Simulation summary

r2SCAN predicts that a free-standing 0.75 nm thick (100) film of RuAl (space group Pm-3m) (5 atomic layers, both faces Al-terminated, with 5.6 N atoms/nm² adsorbed in an ordered layer on the top face) (remark: not checked against measurements; the adsorbed layer is unstable against desorbing as molecules) has a surface binding energy per adsorbed N atom with respect to ½ N2 (negative if favourable, not ZPE-corrected) of 0.13 eV. RPBE on rescaled r2SCAN geometries predicts that a free-standing 0.72 nm thick (110) film of scandium trialuminide (space group Pm-3m) (ordered array of 4.2 nitrogen adatoms per nm² on the upper face of 5 atomic layers ending in aluminum on both sides) (remark: not checked against measurements) has a surface binding energy per adsorbed N atom with respect to ½ N2 (negative if favourable, not ZPE-corrected) of -1.04 eV.